A neutral Te-on-Hg antisite in CsNaHgTe<sub>2</sub> (space group I-4m2, No. 119) (45-atom host supercell, chemical potentials taken from the elemental phases) was studied in SevenNet-0 (machine-learned potential), where its energy of formation equals 0.24 eV.
A neutral Sr vacancy (next to 5 Ga and 3 Ir) in Sr<sub>2</sub>IrGa<sub>2</sub> (space group C2/m, No. 12) (30-atom host supercell, chemical potentials taken from the elemental phases) was studied in PET-OMat-S (machine-learned potential), where its energy of formation equals 1.96 eV.